According to ωB97M-V//PBE0-D3(BJ), the gas-phase reaction Al(CH3CH(CH2)CH3)Cl2 → Al(CH3CHCH2)Cl2 + CH3 (remark: not checked against measurements) has a reaction enthalpy at 298 K of 332.5 kJ/mol.
At the harmonic transition-state theory on r2SCAN+rVV10//rev-vdW-DF2 level, the elementary step CH₃CHCHC(CH₃)O* + * → CH₃CCHC(CH₃)O* + H* on θ-CuAl₂(001) with Al termination (remark: the same calculation in rev-vdW-DF2 missed its lab check on barriers) shows a log10 of the forward rate constant in s⁻¹ (200 °C) of 0.1, a log10 of the forward rate constant in s⁻¹ (300 °C) of 2.3, a log10 of the forward rate constant in s⁻¹ (400 °C) of 3.9, a log10 of the backward rate constant in s⁻¹ (300 °C, per site at unit coverages) of 5.0 and a log10 of the reaction probability per collision from the gas (300 °C) of 0.0.